With PBEsol, we obtain for Au at the Co position (site 2 of 2) in RuCo₃Si₈ (Fmmm) (1 in 6) a near-Fermi-level density of states (DOS, window half-width ≈ 0.4 eV) of 0.355 states/eV per atom. Calculations on Ag₂Cu₂Al₃ (R3m) with HSE06 yield a near-Fermi-level density of states (DOS, window half-width ≈ 0.4 eV) of 0.221 states/eV per atom.